AgGaSe2 in Ibam / r²SCAN+D4 / directionally averaged hole effective mass (harmonic mean): 0.901 m_0